MoSSe, 2D sheet, 2L, θ = 180°, S atop Se by rev-vdW-DF2 (remark: doubtful) => electron affinity 3.9 eV
NiBr2, sheet, two layers, turned 180°, Br over Br by PBE+D3(BJ) => electron affinity 5.2 eV
MoSeTe, 2D sheet, bilayer, 0° twist, Te at the hollow site by DFT-LDA (remark: doubtful) => electron affinity 4.7 eV
MoSe2, 2D sheet, 2L, θ = 180°, Se atop Se by HSE06@PBE => electron affinity 3.5 eV
InGaSSe, sheet, two layers, turned 180°, Se over Ga by revPBE+D3(BJ) => electron affinity 4.5 eV
CdInAlS4, 2D sheet, 2L, θ = 180°, S atop S by RPBE+D3 (remark: doubtful) => electron affinity 3.9 eV
MoTe2, 2D sheet, two monolayers in the same orientation, tellurium above tellurium by GGA-PBE => electron affinity 3.7 eV
Bi2S3, sheet, two layers, parallel, S over S by r²SCAN+D3(BJ) => electron affinity 5.2 eV
HgGeSe2, sheet, two layers, parallel, Se over Se by DFT-LDA (remark: doubtful: the smearing may have much effect on the result) => electron affinity 5.6 eV
ordered In0.5Ga0.5S, 2D sheet, bilayer, 0° twist, S at the hollow site by PBE+D3 (remark: doubtful) => electron affinity 4.8 eV
PtSSe, 2D sheet, 2L, θ = 180°, Se atop Pt by GGA-PBE (remark: doubtful) => electron affinity 5.4 eV
Bi2SeTe2, 2D sheet, 2L, θ = 180°, Te atop Te by HSE06@PBE (remark: doubtful) => electron affinity 4.9 eV